PbSi$_4$O$_9$ [C2, no. 5] by vdW-DF3-opt2 (remark: doubtful) → hole mass (harmonic mean over directions) 2.579 m_e
Ba$_2$AlTaO$_6$ [Fm-3m, no. 225] by WC → hole mass (harmonic mean over directions) 1.170 m_e
Sc$_2$SnSi$_3$O$_{11}$ [P1, no. 1] by MS1 (remark: doubtful) → hole mass (harmonic mean over directions) 5.459 m_e
NaMgCuF$_6$ [P312, no. 149] by PBEsol (remark: doubtful) → hole mass (harmonic mean over directions) 6.917 m_e
Sn$_3$PbO$_8$ [Pm, no. 6] by LDA → hole mass (harmonic mean over directions) 2.079 m_e
Rb$_2$HSeI [P2$_1$/m, no. 11] by r2SCAN → hole mass (harmonic mean over directions) 1.794 m_e
Ag$_2$PtF$_6$ [R-3, no. 148] by LDA (remark: doubtful: it relaxed to a cell whose proportions differ from the given one's by over 8%) → hole mass (harmonic mean over directions) 4.133 m_e, shear modulus (Hill average) 7.58 GPa, Young's modulus (Hill average) 21.65 GPa, elastic constant C11 101.1 GPa, elastic constant C12 76.29 GPa
KLiPdCl6 [P312] by PBEsol → hole mass (harmonic mean over directions) 4.185 m_e, shear modulus (Hill average) 6.72 GPa, Young's modulus (Hill average) 17.57 GPa, elastic constant C11 28.44 GPa, elastic constant C12 11.53 GPa
Li$_2$CdPbBr$_6$ [R3, no. 146] by PBEsol → hole mass (harmonic mean over directions) 1.275 m_e, shear modulus (Hill average) 9.80 GPa, Young's modulus (Hill average) 26.00 GPa, elastic constant C11 39.04 GPa, elastic constant C12 19.98 GPa
InGaAlP$_3$ [P3m1, no. 156] by PBEsol → hole mass (harmonic mean over directions) 0.237 m_e, shear modulus (Hill average) 41.94 GPa, Young's modulus (Hill average) 106.7 GPa, elastic constant C11 139.4 GPa, elastic constant C12 48.31 GPa
KLuTe$_2$ [R-3m, no. 166] by r2SCAN → hole mass (harmonic mean over directions) 0.333 m_e
MgLu$_2$SiO$_6$ [I4/m, no. 87] by r2SCAN+D3(BJ)-ATM → hole mass (harmonic mean over directions) 2.140 m_e
AgBa$_2$Br$_5$ [C2/c, no. 15] by LDA → hole mass (harmonic mean over directions) 0.936 m_e
CaS$_2$ [Cmcm, no. 63] by r2SCAN+D3(BJ) → hole mass (harmonic mean over directions) 0.545 m_e
Al$_2$S$_2$Te [I4$_1$md, no. 109] by TASK → hole mass (harmonic mean over directions) 2.070 m_e
Cs3Ag3P2 [R-3m] by PBEsol → hole mass (harmonic mean over directions) 1.028 m_e, shear modulus (Hill average) 8.43 GPa, Young's modulus (Hill average) 22.60 GPa, elastic constant C11 35.84 GPa, elastic constant C12 12.14 GPa
LiGaS$_2$ [I-42d, no. 122] by r2SCAN → hole mass (harmonic mean over directions) 0.624 m_e
Rb2SnF2Cl4 [C2/m] by PBEsol (remark: doubtful) → hole mass (harmonic mean over directions) 1.558 m_e
LiScPtSn [F-43m, no. 216] by PBEsol → hole mass (harmonic mean over directions) 0.350 m_e, shear modulus (Hill average) 63.76 GPa, Young's modulus (Hill average) 161.9 GPa, elastic constant C11 164.3 GPa, elastic constant C12 93.53 GPa
Ba$_2$SrSO$_6$ [Fm-3m, no. 225] by BLYP (remark: doubtful) → hole mass (harmonic mean over directions) 2.260 m_e
KCaBiI$_6$ [P312, no. 149] by r2SCAN+D3(BJ)-ATM (remark: doubtful) → hole mass (harmonic mean over directions) 2.252 m_e
Pb$_2$Zn$_2$Se$_3$Te [Pm, no. 6] by LDA → hole mass (harmonic mean over directions) 0.626 m_e
Sn$_3$GeS$_8$ [P1, no. 1] by r2SCAN (remark: doubtful) → hole mass (harmonic mean over directions) 1.116 m_e
SrCaO$_4$ [C2, no. 5] by AM05 → hole mass (harmonic mean over directions) 1.496 m_e
In$_4$AlSb$_5$ [R3m, no. 160] by r2SCAN → hole mass (harmonic mean over directions) 0.058 m_e
CsNaZn$_2$P$_2$ [P-3m1, no. 164] by LDA → hole mass (harmonic mean over directions) 0.178 m_e
MgMoO$_4$ [Cmcm, no. 63] by TASK → hole mass (harmonic mean over directions) 1.386 m_e
Ga$_5$NPAs$_3$ [Cm, no. 8] by r2SCAN (remark: doubtful: the gap is so narrow that the bands may be inverted) → hole mass (harmonic mean over directions) 0.096 m_e
BaSrLu$_2$Se$_6$ [Cm, no. 8] by PBEsol (remark: doubtful) → hole mass (harmonic mean over directions) 0.615 m_e
HgMg$_3$Se$_3$Te [P3m1, no. 156] by r2SCAN+rVV10 → hole mass (harmonic mean over directions) 0.284 m_e
In$_3$GaSe$_2$S$_2$ [R3m, no. 160] by rev-vdW-DF2 → hole mass (harmonic mean over directions) 0.185 m_e
MgCu$_2$Te$_2$ [R-3m, no. 166] by TASK → hole mass (harmonic mean over directions) 0.411 m_e